Calculated properties

monoclinic AuSbTe (010) (C2/c), terminated by AuSb over Te by r²SCAN+rVV10 → surface energy 0.4 J/m2
rhombohedral GaAlO₃ (R32), Si on the Al site (SiAl) by DD-RSH-CAM (remark: further charges may be stable) → transition level above valence band (+1/-1) 7.43 eV, transition level below conduction band (+1/-1) 0.25 eV
pyrite-type GeN2 (Pa-3), O on N's site by r²SCAN with HSE06 band edges → unpaired electrons (charge +1) 0.00, unpaired electrons (charge 0) 1, unpaired electrons (charge -1) 0.00
orthorhombic Li₅AlO₄ (Pbca), Cl on the O site (ClO), 8c site at fractional coordinates (0.23, 0.24, 0.75), growth optimized for forming this defect by r²SCAN with HSE06 band edges → formation energy with Fermi level in mid gap 1.06 eV
SnPO3F (P21/c), neutral F vacancy, F-rich by r²SCAN+rVV10 → unrelaxed formation energy 5.47 eV, change of net moment 1 μB
tetragonal AgZnAsO₄ (I-4), H interstitial (Hᵢ) by r²SCAN with HSE06 band edges (remark: further charges may be stable) → transition level above valence band (+1/-1) 2.72 eV, transition level below conduction band (+1/-1) 0.08 eV
rutile ZnF₂ (P4₂/mnm), Li interstitial (Liᵢ), in the growth limit that most favours this defect by r²SCAN with HSE06 band edges → formation energy with Fermi level in mid gap -0.74 eV
Dy2AuAl6Si4 (R-3m), (0001) surface, ending in Al over Si by r²SCAN → work function 4.1 eV
alpha-quartz GeO₂ (P3₁21), vacancy–Hf complex (VO–HfGe) by r²SCAN → transition level above valence band (+2/0) 2.40 eV
hexagonal Tl₃AsO₄ (13-40) (P6₃), terminated by a half-occupied layer of Tl₂O₂ over 2 Tl, AsO₃, a half-occupied layer of Tl₂O₂ and 2 Tl, from the bulk band edges by r²SCAN → electron affinity 2.7 eV
tetragonal CaAg₂O₄ (I4₁/a), Ni on the Ca site (NiCa) by r²SCAN with HSE06 band edges → emission width at 300 K (electron capture at charge +1) 0.36 eV
tetragonal DyBi₂O₄I (P4/mmm), Eu on the Bi site (EuBi), in the growth limit that most favours this defect by r²SCAN with HSE06 band edges (remark: further charges may be stable) → formation energy with Fermi level in mid gap 0.38 eV
tetragonal BaZn₂P₂ (001) (I4/mmm), terminated by a half-occupied layer of Ba over P by r²SCAN (remark: The ionisation energy lies outside the usual range, so it may be wrong) → surface energy 0.6 J/m2
CuAl₀.₈₇₅Ga₀.₁₂₅Te₂ (I-42d), configurationally random alloy by HSE06 → calculated band gap with spin-orbit coupling 1.79 eV
Mg₀.₃₇₅Zn₀.₆₂₅SiN₂ (Pna2₁), configurationally random alloy by r²SCAN → energy of formation -1.1 eV/atom
hexagonal Nd₃CuSnS₇ (11-20) (P6₃), terminated by Nd over a half-occupied layer of Nd and 2 S by r²SCAN → surface energy 0.9 J/m2
D019 YAl3 (P63/mmc), (0001) surface, ending in YAl3 over YAl3 by r²SCAN → work function 4.0 eV
hexagonal Tl₃PO₄ (11-20) (P6₃), terminated by Tl over Tl by r²SCAN → surface energy 0.2 J/m2
polar orthorhombic HfO₂ (Pca2₁), Sc–La complex (ScHf–LaHf) by PBE0 (remark: the host may rearrange around La_Hf–Sc_Hf(+2); the host may rearrange around La_Hf–Sc_Hf(+1)) → transition level above valence band (+2/+1) 0.79 eV
K2H7P3O9 (P-1), (001) surface, ending in KO2 over K, from the bulk band edges by HSE06 → electron affinity -0.2 eV
β-Si₃N₄, Cᵢ diffusion, charge state -2 by r²SCAN → migration barrier (along [0 0 1]) 1.68 eV, upper bound on the migration barrier (in all three dimensions) 2.55 eV
Ga2GeO5 (Cmcm), N on O's site, site 4c at 0 0.26 0.25 by r²SCAN with HSE06 band edges (remark: further charges may be stable) → emission width at 300 K (electron capture at charge 0) 0.73 eV
α-quartz SiO2 (P3221), N on O's site next to interstitial Li by HSE06 (remark: the host may rearrange around N_O–Li_i(-2); some electrons of N_O–Li_i(-2) may be the host's own; the host may rearrange around Li_i(-1)) → binding energy (positive if they attract) (Fermi level at the conduction band's bottom) -0.11 eV
monoclinic LaV₃O₉ (P2₁/m), La self-interstitial (Laᵢ) by r²SCAN with HSE06 band edges (remark: further charges may be stable) → emission width at 300 K (hole capture at charge +2) 0.45 eV